Computed values

We ran DFT-PBEsol on scheelite LaNbO4 and found that its formation energy per atom is -3.3 eV per atom. When BaSrZrTiO6 in F-43m is calculated with DFT-PBE, the formation energy per atom is -3.2 eV per atom. When the (010) surface plane of orthorhombic CaZrGa2Pb2 in Amm2 (6.5 Å thick) is calculated with DFT (LDA), the electronic density of states near the Fermi level (within about 0.2 eV) is 0.569 states/eV per atom. We ran DFT-PBEsol on a Br dopant on a S site (site 2 of 3) in monoclinic ordered ZnS0.6Se0.4 in Cm (1/9 substitution) and found that its lattice constant a is 6.770 angstrom, its b-axis length is 3.908 angstrom, its unit-cell edge length c is 16.13 angstrom, its mean dopant–neighbour distance over the 4 closest atoms is 2.652 angstrom and its atomic volume change ΔΩ/Ω0 is 3.436 %. We ran DFT-r2SCAN on MnCo2ZnF8 in Pm and found that its net spin moment is 0.9 μB/atom. When tetragonal BaPbSn2O6 in I-42m is calculated with DFT-PBE, the volume per atom is 14 Å3/atom. We ran DFT-PBEsol on rhombohedral LaCuO3 in R-3c and found that its formation energy per atom is -2.1 eV per atom. We ran DFT-PBEsol on the (11-20) surface plane of trigonal CuAgInSn in P3m1 (8.5 Å thick) and found that its γ_surf is 0.5 J m⁻². We ran WC on a (0001) film of Zn (about 7 Å thick, with Al for the outermost Zn) and found that its electronic density of states near the Fermi level (within about 0.2 eV) is 0.475 states/eV per atom. We ran DFT (LDA) on the (11-20) surface plane of rhombohedral ordered MgS0.5Se0.5 in R3m (8.3 Å thick) and found that its EA is 3.7 eV. We ran DFT (LDA) on the (010) surface plane of monoclinic SnGe2SeTe2 in Cm (8.3 Å thick) and found that its computed E_gap is 0.7 eV. When tetragonal InLiO in P4/mmm is calculated with DFT (LDA), the lattice constant a is 2.927 angstrom, the unit-cell edge length c is 4.411 angstrom, the mass density is 6.055 g/cm^3, the mean nearest-neighbour (NN) spacing is 2.115 angstrom and the shortest interatomic contact is 2.069 angstrom. When C substituting for Ge in GeSi5 in P-1 (1 in 4) is calculated with DFT-PBEsol, the computed energy gap between occupied and unoccupied states is 0.121 eV. We ran DFT-PBEsol on a neutral Bi-on-Ru antisite in rhombohedral BiRuO3 in R3c (30-atom cell, chemical potentials of the pure elements) and found that its E_form is 0.5 eV. We ran MEAM (force field) on the (100) surface plane of tetragonal Co2Cu in I4/mmm (5.1 Å thick) and found that its γ_surf is 2.0 J m⁻². We ran DFT-PBEsol on the (11-20) surface plane of rhombohedral In5N2P3 in R3m (3.9 Å thick) and found that its γ_surf is 0.5 J m⁻².